First-principles data

When interstitial In atom in the vicinity of the a-HfO2/a-InGaZn4O7 interface (2.7 Å into the amorphous HfO2 from interface 1, bonded to 5 O at charge +3, bonded to 2 Hf + 3 O at charge +1) is calculated with r²SCAN (remark: one site in one model; shallow levels aren't counted), the stable charge across the gap of amorphous InGaZn4O7 is 3 e.
When Ga-on-Al substitutional defect near the amorphous Al2O3/amorphous InGaZn4O7 heterointerface (0.0 Å from interface 2 in a-InGaZn4O7, coordinated by 4 O) is calculated with HISS (remark: one site in one model; shallow levels aren't counted), the stable charge across the gap of amorphous InGaZn4O7 is 0.00 e.